[r2SCAN] P at the coincidence interface of Mo(110) with Ti(0001), most stable site, one solute atom per 1.05 nm², matched at 15:14 surface cells, rotated by 0.4°, Ti strained by 1.4% and -0.6% (remark: an idealized interface, with no sites tried inside the Ti; the partner has distorted): shortest P–Ti interatomic distance involving the solute = 2.42 Å, shortest P–Mo interatomic distance involving the solute = 2.46 Å, site volume of the P solute from Voronoi tessellation = 13.4 Å^3